Computed values

substitutional nitrogen impurity (N_O) in low-density (4.75 g cm⁻³) amorphous InGaZnO4, 3-fold O site, pre-defect distances 1.86/1.89 Å to Ga and 2.23 Å to In by DD-PBE0 (remark: a learned potential made the glass; not checked against measurements, and a related check on crystals missed; one site in one model; includes a lasting rearrangement of the glass) → E_CBM - E(1+/1-) 1.62 eV, E(1+/1-) - E_VBM 2.63 eV